First-principles data

Experimentally, GaAgS2 (I-42d) has a band gap of 2.7 eV. When GaAgS$_2$ in R-3m is calculated with HSE06, the calculated band gap is 0.79 eV.
When Sc2TiAs3 in I4/mmm is calculated with HSE03, the calculated band gap is 0.00 eV.
We ran PBEsol+DMFT on YCo2Si2 in I4/mmm (at 20 GPa) and found that its calculated band gap is 0.00 eV.
When Zn$_6$HgCdTe$_8$ in Cm is calculated with TASK, the calculated band gap is 1.75 eV.
We ran revTPSS on BaPtO3 in Cmcm (on the lattice of SrPtO3) and found that its calculated band gap is 0.92 eV.
Measurements on Al2Se3 (α) at ambient pressure find a band gap of 3.1 eV. We ran PBE0 on Al$_2$Se$_3$ in Pna2$_1$ (at 3 GPa) and found that its calculated band gap is 2.49 eV.
When ZnAuAgSiTe$_4$ in I-4 is calculated with MN15, the calculated band gap is 1.72 eV.
When PbTa$_2$ in I4/mmm is calculated with MS-B86bl, the calculated band gap is 0.00 eV.
When GeBi$_2$Se$_2$Te$_2$ in R-3m (at 6 GPa) is calculated with r2SCAN, the calculated band gap is 0.00 eV.
When Ga$_2$Co$_2$Yb in I4/mmm (-2% biaxial strain in the (001) plane) is calculated with r2SCAN, the calculated band gap is 0.00 eV.
When Pd$_4$Ni$_2$Co$_6$Fe$_3$ in Cm (Cm order with 33% unlike pairs) is calculated with HSE06, the calculated band gap is 0.00 eV.
In the lab, Cu2HgGeS4 (high-temperature orthorhombic, Pmn21) shows a band gap of 1.6 eV. We ran SCAN on stannite Cu2HgGeS4 in I-42m and found that its calculated band gap is 0.28 eV.